DFT results

CCSD(T) with measured sublimation enthalpies run on the reaction MoO2I2(g) + 3 HCOOH(g) → Mo(s) + 3 CO2(g) + 2 H2O(g) + 2 HI(g) finished: reaction enthalpy ΔH at T = 298 K = -0.92 eV
r2SCAN with semicore states run on amorphous InGaZnO_x (In/Ga/Zn molar ratio 1/3/2), O atom (bonded to 3 Ga at 1.86 to 1.93 Å), defect-free, quenched sample 5 (remark: such values missed their lab check; a learned potential made the glass) finished: ¹⁷O QCC (C_Q) = 5.75 MHz
HSE06-D3(BJ)//r2SCAN+rVV10 run on (0001) face of beta-Si3N4 carrying 6.0 NH2 and 6.0 NH groups per square nanometer, etch step (*N)2(*NH)TiF + H2O(g) → (*N)2TiF(OH)···*NH2 (H2O adding across the Ti-N back bond (to *NH); Ti in place of the reacting Si atom), 1.50 nm² cell finished: theoretical initial thin-slab band gap including surface states = 4.07 eV, E_HOMO − E_vac of the slab before reaction = -5.10 eV, pre-reaction lowest unoccupied energy level of the slab with respect to vacuum = -1.03 eV, theoretical thin-slab energy gap at the reaction saddle point, taking surface states into account = 3.74 eV, theoretical electronic gap of the thin slab model with surface-bound products, counting surface states = 3.70 eV
GGA-PBEsol run on polar orthorhombic (Pca21) HfO2 with Ba on 3.12% of the cation sites and compensating vacancies on 1.56% of the O sites, (001) film at -1% biaxial strain, one quasi-random Hf31BaO63 cell, uniform polarization reversal with oxygen crossing the cation planes, through Pbcm (remark: the same calculation in r2SCAN+rVV10 missed its lab check; real films switch at far lower fields) finished: theoretical intrinsic coercivity from the steepest slope of the polarization-reversal path, forward = 21.9 MV/cm, intrinsic Ec from the steepest slope of the path (backward) = 19.9 MV/cm
HSE06 on r2SCAN+rVV10 geometries run on N impurity replacing O at the 180° DW on (100) in the polar o-phase (Pca2_1) of ZrO2, with the tetragonal pattern kept and the polar layers in register, charge -1, defect at (0.25, 0.75, 0.25) of the non-polar parent's cell, 3-fold O site, one defect per 51 Å² of wall, wall moving with oxygen staying in its cation tetrahedron (remark: not checked against measurements; the fixed cell favours places midway through a step; depends on the cell's width; uncorrected for its images' field, which can attract the wall) finished: Eb (wall step through the defect, easier direction) = 0.091 eV, energy barrier for the DW to step through the point defect, hard direction of motion = 0.206 eV, highest overall energy barrier for domain-wall motion past the defect in the easier direction = 0.312 eV, overall migration barrier of the domain wall past the defect in the harder direction = 0.313 eV
r2SCAN-D4//ωB97X-D3(BJ) run on the gas-phase protolysis Ru(C2H5)Cp(CO)2 + CH3OH → Ru(C2H5)(CH3O)(CO)2 + CpH (remark: the same calculation in ωB97M-V missed its lab check on transition metals' reaction enthalpies) finished: enthalpy change from reactants to products at 298 K = 137.5 kJ/mol
r2SCAN+rVV10 run on Zr(NEtMe)4 adsorbed on fluorinated monoclinic ZrO2(-111), with 18.0 F per nm², coverage 0.75 per nm², intact (remark: the surface is metastable, as it has a lower form; a bond of the surface opens) finished: surface distortion energy = 2.67 eV, adsorbate preparation energy = 1.78 eV, adsorbate-surface interaction energy E_int at the adsorbed geometry = -6.53 eV, ΔEc,nl on adsorption (nonlocal dispersion term) = -0.77 eV
r2SCAN + harmonic transition-state theory run on a Si dangling bond (backed by two O and one Si) near the interface of SiO2 on Si(001) (model 2), 0.9 Å into the amorphous SiO2 from interface 1, total charge +1, reaction: Si-H + H on an anion → bare Si + H2 (remark: one path at one site in one model; the bonds that change differ from those named; the reactants have a lower arrangement; only H's modes are counted; no tunnelling; the same calculation in HSE06 missed its lab check) finished: H/D KIE for the forward step at 125 °C = 3.2, H/D KIE for the forward step at 400 °C = 2.1
B2GP-PLYP-D3(BJ)//ωB97X-D3(BJ) run on the gas-phase dissociative electron attachment e⁻ + Fe(CO)4(NCMe) → Fe(CO)4⁻ + MeCN, NCMe: acetonitrile (remark: not checked against measurements; the double hybrid and the other functionals disagree; spin-contaminated) finished: thermochemical threshold at 0 K = 0.33 eV
r2SCAN+rVV10 run on OH adsorbed on 4H-SiC(0001), with one OH on each top Si atom, coverage 1.02 per nm², intact (remark: a self-trapped state could be lower; the gap nearly closes, so it's sensitive to the cell and method; an idealized termination; at best metastable, as a reacted form is lower in r2SCAN+rVV10) finished: d_min(H···O) for O-H···O hydrogen bonds donated by the surface = 1.37 Å, largest change in O-H bond length on adsorption = -0.015 Å
ωB97M-V/SMD//B3LYP-D4 run on aqueous Si-O scission with OH⁻ as the etching species (SiF3-OSi(OH)3 cluster for SiO2), 3 further explicit waters, etchant at 1 mol/L, associative path (remark: this method missed its lab check) finished: electronic energy of the entrance-channel complex relative to the separated-reactant asymptote = -105.2 kJ/mol, electronic energy of adduct IM1 with respect to the separated reactants = -177.6 kJ/mol, second-transition-state electronic energy ΔE measured from the isolated reactants (Si–O bond making) = -142.5 kJ/mol, relative electronic energy of the second intermediate (adduct, separated reactants set to zero) = -154.8 kJ/mol, electronic energy of the third transition state relative to the separated reactants (Si-O breaks and 3 H transfers) = -107.0 kJ/mol, Eel(product complex) − Eel(separated reactants) = -168.3 kJ/mol
r²SCAN run on Ru (space group P63/mmc), pair of C atoms occupying interstitial sites, 96-site supercell, 4.28 Å apart, sharing no host neighbours, each C beside 6 Ru (remark: not checked against measurements; may not be converged with the cell's size; may not be converged with the k-mesh) finished: E_bind (> 0 attractive, < 0 repulsive) = 0.031 eV